Calculated properties

Q: What does GGA-PBEsol give for VRh3 in Pm-3m (remark: not checked against measurements)?
A: The ballistic conductance per area (across the (001) plane) is 0.862 ×10¹⁵ S/m², the ballistic conductance per area (across the (110) plane) is 0.807 ×10¹⁵ S/m², the ballistic conductance per area (across the (111) plane) is 0.824 ×10¹⁵ S/m² and the ballistic conductance per area (mean over all planes) is 0.830 ×10¹⁵ S/m².